Computed values

## Mg-Rh-Zn compound MgRhZn [I4mm], Ga substitutional on Zn, 1 out of 9
PBEsol results
N(E) within ~0.4 eV of E_F: 0.298 states/eV per atom

## Ta-Pt-Cu compound TaPt9Cu2 [P4/mmm], neutral Pt vacancy (site 1 of 4), simulation box of 24 atoms
r2SCAN+SOC results
N(E) within ~0.4 eV of E_F: 0.812 states/eV per atom

## hafnium tantalum niobium nitride (Hf3Ta2NbN6) [P3m1]
r2SCAN+SOC results
N(E) within ~0.4 eV of E_F: 0.277 states/eV per atom

## Y-Al compound Y3Al2 [P4/mbm], neutral Y vacancy (4-fold site), simulation box of 30 atoms
vdW-DF2 results
N(E) within ~0.4 eV of E_F: 1.218 states/eV per atom

## Ta-Co compound Ta2Co [I4/mcm], Cd substitutional on Ta, 1 out of 16
PBEsol results
N(E) within ~0.4 eV of E_F: 0.936 states/eV per atom

## La-Pd-Zn compound La2Pd3Zn6 [P-62m]
r2SCAN+SOC results
N(E) within ~0.4 eV of E_F: 0.477 states/eV per atom

## Cu2Sn [P4/nmm], Ge substituting for Sn, 1 in 8
r2SCAN+SOC results
N(E) within ~0.4 eV of E_F: 0.307 states/eV per atom

## Zr3CuAl3Si2 [P31m], Pb substituting for Al, 1 in 9
optB88-vdW results
N(E) within ~0.4 eV of E_F: 0.416 states/eV per atom

## Co-Pt-Ni compound CoPtNi2 [P4/mmm], neutral Pt vacancy, simulation box of 32 atoms
PBEsol results
N(E) within ~0.4 eV of E_F: 1.356 states/eV per atom
spin polarisation near the Fermi level: -63.89 %
M_tot per cell: 28.67 μ_B
largest single-site spin moment (m_max): 1.882 μ_B

## ordered Ba0.875Ca0.125 [Fm-3m]
rev-vdW-DF2 results
N(E) within ~0.4 eV of E_F: 1.563 states/eV per atom

## tantalum platinum selenide (TaPt3Se8) [P-3m1]
HSEsol results
N(E) within ~0.4 eV of E_F: 0.161 states/eV per atom

## L12 MgPt3, neutral Pt vacancy, simulation box of 32 atoms
HSEsol results
N(E) within ~0.4 eV of E_F: 0.605 states/eV per atom

## yttrium iron boride (YFeB) [P4/nmm], neutral B vacancy, simulation box of 24 atoms
HSE06 results
N(E) within ~0.4 eV of E_F: 0.448 states/eV per atom
spin polarisation near the Fermi level: -15.03 %
M_tot per cell: 12.57 μ_B
largest single-site spin moment (m_max): 2.265 μ_B

## strontium lanthanum gold germanide (SrLaAuGe) [F-43m], Al substitutional on Ge, 1 out of 8
r2SCAN+SOC results
N(E) within ~0.4 eV of E_F: 0.299 states/eV per atom

## Sc2GeSe [R-3m], neutral Se vacancy, simulation box of 28 atoms
HSEsol results
N(E) within ~0.4 eV of E_F: 0.231 states/eV per atom

## Ti-Al compound TiAl7 [P2/m]
WC results
N(E) within ~0.4 eV of E_F: 0.481 states/eV per atom